Simulation summary

## 4H-Ge [P6_3/mmc, No. 194], -2.4% uniaxial strain along [11-20], other dimensions held
GW (G0W0 from HSE06) results
calculated smallest direct gap: 0.878 eV